[r²SCAN + spin-orbit coupling] orthorhombic Ba2Pb [Pnma], p-type carriers (remark: The undoped crystal's own electrons and holes change the coefficient by 10 μV/K or more up to 10¹⁸ per cm³ at 300 K, up to 10¹⁹ at 600 K and up to 10²⁰ at 900 K, and the second set's often at heavier doping and lower temperature too. Those values, of which some even have their sign reversed, hang on the gap, and on giving electrons and holes the same relaxation time. r2SCAN usually makes a gap too narrow. HSE06 gives these bands a gap of 0.28 eV): Seebeck coefficient at 900 K and a carrier concentration of 1e+18 cm⁻³ = -90 μV K⁻¹, Seebeck coefficient at 900 K and a carrier concentration of 1e+19 cm⁻³ = -61 μV K⁻¹, Seebeck coefficient at 900 K and a carrier concentration of 1e+20 cm⁻³ = 144 μV K⁻¹, Seebeck coefficient at 900 K and a carrier concentration of 1e+21 cm⁻³ = 103 μV K⁻¹
[r²SCAN + spin-orbit coupling] rhombohedral GaAlO3 [R32], mobile electrons: Seebeck coefficient at 900 K and a carrier concentration of 1e+18 cm⁻³ = -499 μV K⁻¹, Seebeck coefficient at 900 K and a carrier concentration of 1e+19 cm⁻³ = -303 μV K⁻¹, Seebeck coefficient at 900 K and a carrier concentration of 1e+20 cm⁻³ = -129 μV K⁻¹
[HSE06 + spin-orbit coupling] monoclinic yttrium diselenide [P2_1/c], mobile electrons: Seebeck coefficient at 900 K and a carrier concentration of 1e+18 cm⁻³ = 149 μV K⁻¹, Seebeck coefficient at 900 K and a carrier concentration of 1e+19 cm⁻³ = -220 μV K⁻¹, Seebeck coefficient at 900 K and a carrier concentration of 1e+20 cm⁻³ = -137 μV K⁻¹
[r²SCAN + spin-orbit coupling] tetragonal BaMgPF [P4/nmm], p-type carriers: Seebeck coefficient at 900 K and a carrier concentration of 1e+18 cm⁻³ = 795 μV K⁻¹, Seebeck coefficient at 900 K and a carrier concentration of 1e+19 cm⁻³ = 596 μV K⁻¹, Seebeck coefficient at 900 K and a carrier concentration of 1e+20 cm⁻³ = 399 μV K⁻¹, Seebeck coefficient at 900 K and a carrier concentration of 1e+21 cm⁻³ = 212 μV K⁻¹
[HSE06 + spin-orbit coupling] triclinic Sr2P2TeO9 [P-1], mobile electrons: Seebeck coefficient at 900 K and a carrier concentration of 1e+18 cm⁻³ = -696 μV K⁻¹, Seebeck coefficient at 900 K and a carrier concentration of 1e+19 cm⁻³ = -497 μV K⁻¹, Seebeck coefficient at 900 K and a carrier concentration of 1e+20 cm⁻³ = -298 μV K⁻¹, Seebeck coefficient at 900 K and a carrier concentration of 1e+21 cm⁻³ = -99 μV K⁻¹
[r²SCAN + spin-orbit coupling] monoclinic silicon disulfide [P2_1/c], mobile electrons: Seebeck coefficient at 900 K and a carrier concentration of 1e+18 cm⁻³ = -670 μV K⁻¹, Seebeck coefficient at 900 K and a carrier concentration of 1e+19 cm⁻³ = -473 μV K⁻¹, Seebeck coefficient at 900 K and a carrier concentration of 1e+20 cm⁻³ = -289 μV K⁻¹, Seebeck coefficient at 900 K and a carrier concentration of 1e+21 cm⁻³ = -144 μV K⁻¹
[r²SCAN + spin-orbit coupling] orthorhombic BTO [Amm2], p-type carriers: Seebeck coefficient at 900 K and a carrier concentration of 1e+18 cm⁻³ = 830 μV K⁻¹, Seebeck coefficient at 900 K and a carrier concentration of 1e+19 cm⁻³ = 632 μV K⁻¹, Seebeck coefficient at 900 K and a carrier concentration of 1e+20 cm⁻³ = 434 μV K⁻¹, Seebeck coefficient at 900 K and a carrier concentration of 1e+21 cm⁻³ = 239 μV K⁻¹
[HSE06 + spin-orbit coupling] tetragonal PbZr3O8 [I-42m], mobile electrons: Seebeck coefficient at 900 K and a carrier concentration of 1e+18 cm⁻³ = -638 μV K⁻¹, Seebeck coefficient at 900 K and a carrier concentration of 1e+19 cm⁻³ = -440 μV K⁻¹, Seebeck coefficient at 900 K and a carrier concentration of 1e+20 cm⁻³ = -250 μV K⁻¹, Seebeck coefficient at 900 K and a carrier concentration of 1e+21 cm⁻³ = -109 μV K⁻¹
[HSE06 + spin-orbit coupling] rhombohedral LiScS2 [R-3m], p-type carriers: Seebeck coefficient at 900 K and a carrier concentration of 1e+18 cm⁻³ = 739 μV K⁻¹, Seebeck coefficient at 900 K and a carrier concentration of 1e+19 cm⁻³ = 541 μV K⁻¹, Seebeck coefficient at 900 K and a carrier concentration of 1e+20 cm⁻³ = 344 μV K⁻¹, Seebeck coefficient at 900 K and a carrier concentration of 1e+21 cm⁻³ = 158 μV K⁻¹
[HSE06 + spin-orbit coupling] HgZnTe2 [I-42d], electrons: Seebeck coefficient at 900 K and a carrier concentration of 1e+18 cm⁻³ = -305 μV K⁻¹, Seebeck coefficient at 900 K and a carrier concentration of 1e+19 cm⁻³ = -140 μV K⁻¹
[r²SCAN + spin-orbit coupling] rhombohedral BiSiSe3 [R-3], p-type carriers (remark: The undoped crystal's own electrons and holes change the coefficient by 10 μV/K or more up to 10¹⁸ per cm³ at 600 K and up to 10¹⁹ at 900 K, and the second set's often at heavier doping and lower temperature too. Those values hang on the gap, and on giving electrons and holes the same relaxation time. r2SCAN usually makes a gap too narrow. HSE06 gives these bands a gap of 0.72 eV): Seebeck coefficient at 900 K and a carrier concentration of 1e+18 cm⁻³ = 103 μV K⁻¹, Seebeck coefficient at 900 K and a carrier concentration of 1e+19 cm⁻³ = 358 μV K⁻¹, Seebeck coefficient at 900 K and a carrier concentration of 1e+20 cm⁻³ = 206 μV K⁻¹, Seebeck coefficient at 900 K and a carrier concentration of 1e+21 cm⁻³ = 79 μV K⁻¹
[r²SCAN + spin-orbit coupling] Ba2ZnHfS5 [Cmc21], holes (remark: The undoped crystal's own electrons and holes change the coefficient by 10 μV/K or more up to 10¹⁸ per cm³ at 900 K, and the second set's often at heavier doping and lower temperature too. Those values hang on the gap, and on giving electrons and holes the same relaxation time. r2SCAN usually makes a gap too narrow. HSE06 gives these bands a gap of 1.90 eV): Seebeck coefficient at 900 K and a carrier concentration of 1e+18 cm⁻³ = 718 μV K⁻¹, Seebeck coefficient at 900 K and a carrier concentration of 1e+19 cm⁻³ = 532 μV K⁻¹, Seebeck coefficient at 900 K and a carrier concentration of 1e+20 cm⁻³ = 338 μV K⁻¹, Seebeck coefficient at 900 K and a carrier concentration of 1e+21 cm⁻³ = 163 μV K⁻¹
[r²SCAN + spin-orbit coupling] monoclinic Sn2OF5 [C2/m], p-type carriers: Seebeck coefficient at 900 K and a carrier concentration of 1e+18 cm⁻³ = 784 μV K⁻¹, Seebeck coefficient at 900 K and a carrier concentration of 1e+19 cm⁻³ = 586 μV K⁻¹, Seebeck coefficient at 900 K and a carrier concentration of 1e+20 cm⁻³ = 387 μV K⁻¹, Seebeck coefficient at 900 K and a carrier concentration of 1e+21 cm⁻³ = 184 μV K⁻¹
[HSE06 + spin-orbit coupling] tetragonal CdIn2GeN4 [I-42m], p-type carriers: Seebeck coefficient at 900 K and a carrier concentration of 1e+18 cm⁻³ = 786 μV K⁻¹, Seebeck coefficient at 900 K and a carrier concentration of 1e+19 cm⁻³ = 616 μV K⁻¹, Seebeck coefficient at 900 K and a carrier concentration of 1e+20 cm⁻³ = 419 μV K⁻¹, Seebeck coefficient at 900 K and a carrier concentration of 1e+21 cm⁻³ = 226 μV K⁻¹
[r²SCAN + spin-orbit coupling] monoclinic NaSb [P2_1/c], p-type carriers (remark: The undoped crystal's own electrons and holes change the coefficient by 10 μV/K or more up to 10¹⁸ per cm³ at 600 K and up to 10¹⁹ at 900 K, and the second set's often at heavier doping and lower temperature too. Those values, of which some even have their sign reversed, hang on the gap, and on giving electrons and holes the same relaxation time. r2SCAN usually makes a gap too narrow. HSE06 gives these bands a gap of 0.89 eV): Seebeck coefficient at 900 K and a carrier concentration of 1e+18 cm⁻³ = -77 μV K⁻¹, Seebeck coefficient at 900 K and a carrier concentration of 1e+19 cm⁻³ = 383 μV K⁻¹, Seebeck coefficient at 900 K and a carrier concentration of 1e+20 cm⁻³ = 320 μV K⁻¹, Seebeck coefficient at 900 K and a carrier concentration of 1e+21 cm⁻³ = 132 μV K⁻¹
[HSE06 + spin-orbit coupling] cubic boron arsenide [F-43m], p-type carriers: Seebeck coefficient at 900 K and a carrier concentration of 1e+18 cm⁻³ = 610 μV K⁻¹, Seebeck coefficient at 900 K and a carrier concentration of 1e+19 cm⁻³ = 413 μV K⁻¹, Seebeck coefficient at 900 K and a carrier concentration of 1e+20 cm⁻³ = 229 μV K⁻¹, Seebeck coefficient at 900 K and a carrier concentration of 1e+21 cm⁻³ = 89 μV K⁻¹
[r²SCAN + spin-orbit coupling] orthorhombic BaMg2O3 [Immm], p-type carriers: Seebeck coefficient at 900 K and a carrier concentration of 1e+18 cm⁻³ = 797 μV K⁻¹, Seebeck coefficient at 900 K and a carrier concentration of 1e+19 cm⁻³ = 599 μV K⁻¹, Seebeck coefficient at 900 K and a carrier concentration of 1e+20 cm⁻³ = 406 μV K⁻¹, Seebeck coefficient at 900 K and a carrier concentration of 1e+21 cm⁻³ = 240 μV K⁻¹
[HSE06 + spin-orbit coupling] LaYZn2As2O2 [P4mm], holes: Seebeck coefficient at 900 K and a carrier concentration of 1e+18 cm⁻³ = 681 μV K⁻¹, Seebeck coefficient at 900 K and a carrier concentration of 1e+19 cm⁻³ = 483 μV K⁻¹, Seebeck coefficient at 900 K and a carrier concentration of 1e+20 cm⁻³ = 291 μV K⁻¹, Seebeck coefficient at 900 K and a carrier concentration of 1e+21 cm⁻³ = 118 μV K⁻¹
[HSE06 + spin-orbit coupling] trigonal ZnVAsO6 [P-31c], mobile electrons: Seebeck coefficient at 900 K and a carrier concentration of 1e+18 cm⁻³ = -752 μV K⁻¹, Seebeck coefficient at 900 K and a carrier concentration of 1e+19 cm⁻³ = -554 μV K⁻¹, Seebeck coefficient at 900 K and a carrier concentration of 1e+20 cm⁻³ = -359 μV K⁻¹, Seebeck coefficient at 900 K and a carrier concentration of 1e+21 cm⁻³ = -186 μV K⁻¹
[HSE06 + spin-orbit coupling] orthorhombic BaCaO2 [Pnma], p-type carriers: Seebeck coefficient at 900 K and a carrier concentration of 1e+18 cm⁻³ = 746 μV K⁻¹, Seebeck coefficient at 900 K and a carrier concentration of 1e+19 cm⁻³ = 547 μV K⁻¹, Seebeck coefficient at 900 K and a carrier concentration of 1e+20 cm⁻³ = 351 μV K⁻¹, Seebeck coefficient at 900 K and a carrier concentration of 1e+21 cm⁻³ = 166 μV K⁻¹
[r²SCAN + spin-orbit coupling] triclinic lanthanum hypophosphite [P-1], p-type carriers: Seebeck coefficient at 900 K and a carrier concentration of 1e+18 cm⁻³ = 734 μV K⁻¹, Seebeck coefficient at 900 K and a carrier concentration of 1e+19 cm⁻³ = 535 μV K⁻¹, Seebeck coefficient at 900 K and a carrier concentration of 1e+20 cm⁻³ = 337 μV K⁻¹, Seebeck coefficient at 900 K and a carrier concentration of 1e+21 cm⁻³ = 137 μV K⁻¹
[HSE06 + spin-orbit coupling] calcite calcium carbonate, mobile electrons: Seebeck coefficient at 900 K and a carrier concentration of 1e+18 cm⁻³ = -801 μV K⁻¹, Seebeck coefficient at 900 K and a carrier concentration of 1e+19 cm⁻³ = -603 μV K⁻¹, Seebeck coefficient at 900 K and a carrier concentration of 1e+20 cm⁻³ = -406 μV K⁻¹, Seebeck coefficient at 900 K and a carrier concentration of 1e+21 cm⁻³ = -217 μV K⁻¹
[r²SCAN + spin-orbit coupling] monoclinic Sn2GeF8 [C2/m], mobile electrons: Seebeck coefficient at 900 K and a carrier concentration of 1e+18 cm⁻³ = -761 μV K⁻¹, Seebeck coefficient at 900 K and a carrier concentration of 1e+19 cm⁻³ = -563 μV K⁻¹, Seebeck coefficient at 900 K and a carrier concentration of 1e+20 cm⁻³ = -365 μV K⁻¹, Seebeck coefficient at 900 K and a carrier concentration of 1e+21 cm⁻³ = -170 μV K⁻¹
[r²SCAN + spin-orbit coupling] orthorhombic arsenic(V) oxide [P2_12_12_1], mobile electrons: Seebeck coefficient at 900 K and a carrier concentration of 1e+18 cm⁻³ = -524 μV K⁻¹, Seebeck coefficient at 900 K and a carrier concentration of 1e+19 cm⁻³ = -328 μV K⁻¹, Seebeck coefficient at 900 K and a carrier concentration of 1e+20 cm⁻³ = -148 μV K⁻¹
[HSE06 + spin-orbit coupling] chalcopyrite InGaP2 [I-42d], electrons: Seebeck coefficient at 900 K and a carrier concentration of 1e+18 cm⁻³ = -471 μV K⁻¹, Seebeck coefficient at 900 K and a carrier concentration of 1e+19 cm⁻³ = -303 μV K⁻¹, Seebeck coefficient at 900 K and a carrier concentration of 1e+20 cm⁻³ = -225 μV K⁻¹
[r²SCAN + spin-orbit coupling] monoclinic Li2Nb4O11 [C2/c], mobile electrons: Seebeck coefficient at 900 K and a carrier concentration of 1e+18 cm⁻³ = -748 μV K⁻¹, Seebeck coefficient at 900 K and a carrier concentration of 1e+19 cm⁻³ = -550 μV K⁻¹, Seebeck coefficient at 900 K and a carrier concentration of 1e+20 cm⁻³ = -352 μV K⁻¹, Seebeck coefficient at 900 K and a carrier concentration of 1e+21 cm⁻³ = -157 μV K⁻¹
[r²SCAN + spin-orbit coupling] hexagonal barium magnesium orthosilicate [P6_3], p-type carriers (remark: The holes are so heavy that they may hop rather than move in bands, which the calculation assumes): Seebeck coefficient at 900 K and a carrier concentration of 1e+18 cm⁻³ = 882 μV K⁻¹, Seebeck coefficient at 900 K and a carrier concentration of 1e+19 cm⁻³ = 684 μV K⁻¹, Seebeck coefficient at 900 K and a carrier concentration of 1e+20 cm⁻³ = 486 μV K⁻¹, Seebeck coefficient at 900 K and a carrier concentration of 1e+21 cm⁻³ = 288 μV K⁻¹
[r²SCAN + spin-orbit coupling] orthorhombic Pr2NCl3 [Ibam], p-type carriers: Seebeck coefficient at 900 K and a carrier concentration of 1e+18 cm⁻³ = 820 μV K⁻¹, Seebeck coefficient at 900 K and a carrier concentration of 1e+19 cm⁻³ = 622 μV K⁻¹, Seebeck coefficient at 900 K and a carrier concentration of 1e+20 cm⁻³ = 423 μV K⁻¹, Seebeck coefficient at 900 K and a carrier concentration of 1e+21 cm⁻³ = 224 μV K⁻¹
[HSE06 + spin-orbit coupling] orthorhombic BaBe2(BO3)2 [Fddd], p-type carriers: Seebeck coefficient at 900 K and a carrier concentration of 1e+18 cm⁻³ = 805 μV K⁻¹, Seebeck coefficient at 900 K and a carrier concentration of 1e+19 cm⁻³ = 606 μV K⁻¹, Seebeck coefficient at 900 K and a carrier concentration of 1e+20 cm⁻³ = 408 μV K⁻¹, Seebeck coefficient at 900 K and a carrier concentration of 1e+21 cm⁻³ = 214 μV K⁻¹
[HSE06 + spin-orbit coupling] Ag6SiO4(SeO4) [I41/amd], holes: Seebeck coefficient at 900 K and a carrier concentration of 1e+18 cm⁻³ = 94 μV K⁻¹, Seebeck coefficient at 900 K and a carrier concentration of 1e+19 cm⁻³ = 440 μV K⁻¹, Seebeck coefficient at 900 K and a carrier concentration of 1e+20 cm⁻³ = 260 μV K⁻¹, Seebeck coefficient at 900 K and a carrier concentration of 1e+21 cm⁻³ = 81 μV K⁻¹
[r²SCAN + spin-orbit coupling] cubic double perovskite Ba2YBiO6, mobile electrons: Seebeck coefficient at 900 K and a carrier concentration of 1e+18 cm⁻³ = -665 μV K⁻¹, Seebeck coefficient at 900 K and a carrier concentration of 1e+19 cm⁻³ = -467 μV K⁻¹, Seebeck coefficient at 900 K and a carrier concentration of 1e+20 cm⁻³ = -273 μV K⁻¹, Seebeck coefficient at 900 K and a carrier concentration of 1e+21 cm⁻³ = -106 μV K⁻¹
[r²SCAN + spin-orbit coupling] orthorhombic Ba2GeS4 [Pnma], mobile electrons: Seebeck coefficient at 900 K and a carrier concentration of 1e+18 cm⁻³ = -650 μV K⁻¹, Seebeck coefficient at 900 K and a carrier concentration of 1e+19 cm⁻³ = -452 μV K⁻¹, Seebeck coefficient at 900 K and a carrier concentration of 1e+20 cm⁻³ = -259 μV K⁻¹, Seebeck coefficient at 900 K and a carrier concentration of 1e+21 cm⁻³ = -97 μV K⁻¹